| Formula | Case | Method | Remark | log10(R_Mo(110)/R_SiOCH) for uptake at 150 °C | log10(R_Mo(110)/R_SiOCH) for uptake at 250 °C |
|---|---|---|---|---|---|
| bare Mo(110) versus methylated amorphous SiO2 (a model of SiOCH), with 2.8 Si-CH3 and 1.4 OH per nm² | initial uptake of bis(ethylcyclopentadienyl)ruthenium after the inhibitor butylphosphonic acid (100 Pa; a full layer wherever it stays), precursor at 10 Pa | transition-state theory on rev-vdW-DF2//r²SCAN+rVV10 (no better than guessing on published processes) | this method missed its lab check on sticking probabilities; first steps on ideal surfaces, not a film's selectivity; one patch of a glass that a learned potential made; the slab may have a lower form; this approach missed its lab check on selectivity; uptake on Mo(110) may be too low | -76.6 | -62.2 |